Simulation summary

Compound; Symmetry; Case; Functional; Shortest W-W distance (among the unstrained crystal's neighbours, at the highest stress) [Å]; Longest W-W distance (among the unstrained crystal's neighbours, at the highest stress) [Å]
tungsten; Im-3m; shear plane (112), shear direction [-1-11], constant isotropic confining pressure 4 GPa, all other stresses relaxed, stress and strain zeroed after pressurization; r2SCAN; 2.65; 3.45